* Zr2TiAu in Ama2: r2SCAN shortest Zr–Ti distance 2.67 Å, shortest Zr–Zr bond length 2.70 Å, shortest Zr–Au distance 2.97 Å
* TlNO3-II in P31: r2SCAN shortest N–O distance 1.24 Å, shortest Tl–O distance 2.84 Å
* La4GaGe3 in Pmm2: r2SCAN shortest Ga–Ge distance 2.64 Å, shortest Ge–Ge bond length 2.68 Å, shortest La–Ge distance 3.19 Å, shortest La–Ga distance 3.20 Å
* Ca2YZn4Ge4 in Immm: r2SCAN shortest Zn–Ge distance 2.40 Å, shortest Ca–Ge distance 3.16 Å, shortest Y–Zn distance 3.16 Å
* BaGa2I6 in R3: r2SCAN+rVV10 shortest Ga–Ga bond length 2.41 Å, shortest Ga–I distance 2.61 Å, shortest Ba–I distance 3.46 Å
* La3Pd3Sb4 in I-43d: r2SCAN+rVV10 shortest Pd–Sb distance 2.78 Å, shortest La–Pd distance 3.06 Å
* RaNH in I4mm: r2SCAN shortest N–H distance 1.04 Å, shortest Ra–N distance 2.63 Å
* AgHg2I in R3m: r2SCAN+rVV10 shortest Ag–Hg distance 2.82 Å, shortest Ag–I distance 2.83 Å
* TbTaO4 in P2/c: r2SCAN shortest Ta–O distance 1.87 Å, shortest Tb–O distance 2.30 Å
* SrAg4Sn in F-43m: r2SCAN shortest Ag–Ag bond length 2.83 Å, shortest Ag–Sn distance 3.32 Å, shortest Sr–Ag distance 3.32 Å
* KNa2GaI4 in P2/m: r2SCAN+rVV10 shortest Na–I distance 3.19 Å, shortest Ga–I distance 3.34 Å, shortest K–I distance 3.41 Å
* Mn2FeAlC in P4/mmm: r2SCAN shortest Fe–C distance 1.89 Å, shortest Mn–C distance 1.99 Å, shortest Mn–Al distance 2.74 Å